Computed values

* PNH3Cl3 (Pmn21): r2SCAN+rVV10 net magnetic moment μ 0.00 Bohr magnetons per atom